Calculations on Ga2KI2Br5 (P1, triclinic) with r2SCAN, static, by perturbation theory yield a d_powder(ω = 0) of 5.23 pm/V and a static-limit second-order nonlinear coefficient d for identical polarisations at the optimum orientation of 8.67 pm/V.

With r2SCAN, static, by perturbation theory, we obtain for VMoO6H (P1, triclinic) a d_powder(ω = 0) of 31.85 pm/V and a static-limit second-order nonlinear coefficient d for identical polarisations at the optimum orientation of 47.16 pm/V.

Calculations on HgRb6Te4 (P6_3mc, hexagonal) with r2SCAN, static, by perturbation theory yield a d_powder(ω = 0) of 6.08 pm/V and a static-limit second-order nonlinear coefficient d for identical polarisations at the optimum orientation of 14.96 pm/V.

With r2SCAN, static, by perturbation theory, we obtain for TaAlY2O7 (P2_1, monoclinic) a d_powder(ω = 0) of 0.82 pm/V and a static-limit second-order nonlinear coefficient d for identical polarisations at the optimum orientation of 1.52 pm/V.

Calculations on Ta7Sr4Li5O24 (R3, rhombohedral) with r2SCAN, static, by perturbation theory yield a d_powder(ω = 0) of 3.55 pm/V and a static-limit second-order nonlinear coefficient d for identical polarisations at the optimum orientation of 5.68 pm/V.

With r2SCAN, static, by perturbation theory, we obtain for KH2PO4 (Fdd2) a d_powder(ω = 0) of 0.34 pm/V and a maximum static SHG coefficient for parallel polarizations of 0.56 pm/V.

Calculations on AgRb2I3 (P-62m, hexagonal) with r2SCAN, static, by perturbation theory yield a d_powder(ω = 0) of 1.31 pm/V and a maximum static SHG coefficient for parallel polarizations of 1.90 pm/V.

With r2SCAN, static, by perturbation theory, we obtain for SiB2N3 (Imm2, orthorhombic) a d_powder(ω = 0) of 8.60 pm/V and a static-limit second-order nonlinear coefficient d for identical polarisations at the optimum orientation of 12.80 pm/V.

Calculations on LiRbTeO3 (R3m, rhombohedral) with r2SCAN, static, by perturbation theory yield a d_powder(ω = 0) of 3.11 pm/V and a static-limit second-order nonlinear coefficient d for identical polarisations at the optimum orientation of 5.55 pm/V.

Calculations on PbKF3 (R3c, rhombohedral) with r2SCAN, static, by perturbation theory yield a d_powder(ω = 0) of 1.42 pm/V and a static-limit second-order nonlinear coefficient d for identical polarisations at the optimum orientation of 2.74 pm/V.

Calculations on LiAlSe2O6 (P3, trigonal) with r2SCAN, static, by perturbation theory yield a d_powder(ω = 0) of 1.34 pm/V and a static-limit second-order nonlinear coefficient d for identical polarisations at the optimum orientation of 1.75 pm/V.

With r2SCAN, static, by perturbation theory, we obtain for Ga2PbS4 (I-4, tetragonal) a d_powder(ω = 0) of 7.38 pm/V and a maximum static SHG coefficient for parallel polarizations of 10.09 pm/V.

Calculations on BiHB2O5 (P1, triclinic) with r2SCAN, static, by perturbation theory yield a d_powder(ω = 0) of 3.75 pm/V and a maximum static SHG coefficient for parallel polarizations of 5.95 pm/V.

Calculations on NbMoO5(OH) (Pc) with r2SCAN, static, by perturbation theory yield a d_powder(ω = 0) of 19.06 pm/V and a static-limit second-order nonlinear coefficient d for identical polarisations at the optimum orientation of 35.97 pm/V.

Calculations on Li2ZnBr4 (Pmn21) with r2SCAN, static, by perturbation theory yield a d_powder(ω = 0) of 0.65 pm/V and a static-limit second-order nonlinear coefficient d for identical polarisations at the optimum orientation of 1.17 pm/V.

With r2SCAN, static, by perturbation theory, we obtain for VTaLi2O6 (R3, rhombohedral) a d_powder(ω = 0) of 16.63 pm/V and a static-limit second-order nonlinear coefficient d for identical polarisations at the optimum orientation of 27.30 pm/V.

Calculations on TaH3As2O9 (Cc, monoclinic) with r2SCAN, static, by perturbation theory yield a d_powder(ω = 0) of 2.31 pm/V and a static-limit second-order nonlinear coefficient d for identical polarisations at the optimum orientation of 3.21 pm/V.

Calculations on RbSb3O4Cl2 (Amm2, orthorhombic) with r2SCAN, static, by perturbation theory yield a d_powder(ω = 0) of 7.75 pm/V and a static-limit second-order nonlinear coefficient d for identical polarisations at the optimum orientation of 9.73 pm/V.

Calculations on Bi(HCO2)3 (R3m, rhombohedral) with r2SCAN, static, by perturbation theory yield a d_powder(ω = 0) of 3.30 pm/V and a static-limit second-order nonlinear coefficient d for identical polarisations at the optimum orientation of 4.77 pm/V.